Simulation summary

Crystal & Space group & Case & Method & Result \\
\hline
Mo2C & Pbcn & Be on C's site & r2SCAN meta-GGA & Be Bader charge 0.95 e; local magnetic moment on Be 0 Bohr magnetons; V_rel 3.7 Å^3; minimum Be-Mo distance 2.18 Å \\
cubic ScAl & Pm-3m, no. 221 & vacancy-assisted beryllium migration, substitutional on the Sc site, paired with V_Sc & r2SCAN meta-GGA & Bader atomic charge of beryllium in the transition-state configuration -0.85 e; μ(Be) at the transition state 0 Bohr magnetons; saddle-point relaxation volume -14.6 Å^3; nearest beryllium-scandium distance at the transition state 2.58 Å; nearest beryllium-aluminum distance at the transition state 2.68 Å \\
wurtzite AlN & P6_3mc, no. 186 & defect pair of a nitrogen monovacancy and beryllium at the aluminum position (V(N)–Be(Al)), charge +2, atom: Be with 3 N at 1.69 to 1.70 Å, part of the defect & r2SCAN meta-GGA & ground-state q_Bader(Be) 1.68 e \\
hexagonal TaB2 & P6/mmm, no. 191 & beryllium at the boron position (Be(B)) & r2SCAN meta-GGA & Be Bader charge 1.44 e; local magnetic moment on Be 0 Bohr magnetons; V_rel 2.1 Å^3; minimum Be-B distance 1.84 Å \\
tetragonal TiAl3 & I4/mmm, no. 139 & beryllium at the aluminum position (Be(Al)), lowest-energy inequivalent site & r2SCAN meta-GGA & Be Bader charge 0.14 e; local magnetic moment on Be 0 Bohr magnetons; V_rel -5.3 Å^3; minimum Be-Al distance 2.62 Å; minimum Be-Ti distance 2.87 Å \\